Simulation summary

PBEsol on HSE06 geometries predicts that a Si vacancy (charge +2; 6.8 Å into the 4H-SiC from the interface; nearest its centre are C at 0.5 Å, C at 1.6 Å and C at 1.6 Å) in a stack of SiO₂ film on (112̄0)-oriented 4H-SiC (remark: atoms' shifts narrowly missed their lab check; one small model of the interface; atoms move off their sites) has an initial-state contribution to the defect-induced C 1s binding-energy shift of an atom 0.5 Å from the defect's center of 4.19 eV, a defect-induced C 1s core-level binding energy shift (initial-state approximation, mean of 2 atoms at 1.6 Å from the defect centre) of 1.88 eV, an initial-state contribution to the defect-induced C 1s binding-energy shift of an atom 1.7 Å from the defect's center of 1.78 eV, a defect-induced Si 2p core-level binding energy shift (initial-state approximation, mean of 5 atoms at 3.0 Å from the defect centre, lower-valued of 2 groups there) of 0.83 eV, a defect-induced initial-state Si 2p binding-energy shift for one atom 3.0 Å from the defect center (higher-valued of 2 site types at that distance) of 0.87 eV and a defect-induced Si 2p core-level binding energy shift (initial-state approximation, mean of 3 atoms at 3.1 Å from the defect centre, lower-valued of 2 groups there) of 0.90 eV.